Simulation summary

Formula; Symmetry; Theory; Result
Y2Sc3Pd4Si6 (yttrium scandium palladium silicide); Immm, orthorhombic; r²SCAN; "⟨V_Bader⟩(Y) 14.0 Å³; ⟨V_Bader⟩(Sc) 11.7 Å³; ⟨V_Bader⟩(Pd) 21.1 Å³; ⟨V_Bader⟩(Si) 19.4 Å³"
ZnAlF5 (zinc aluminum fluoride); Immm, orthorhombic; r²SCAN; volumetric mass density 3.87 g cm⁻³